Computed values

Formula & System & Theory & Remark & Mean bond length of Te [Å] & Effective coordination number of Te & Mean bond length of Ti [Å] & Effective coordination number of Ti \\
\hline
α-PbO₂-type TiO₂ with 3 Te substituted for Ti per 8 formula units & one quasirandom arrangement, vanishing stress tensor, sp. gr. P1 & r2SCAN+rVV10 & not checked against measurements; the α-PbO2-type cell is partly reconstructed; the α-PbO2-type cell's phonons weren't tested & 1.953 & 3.5 & 1.915 & 5 \\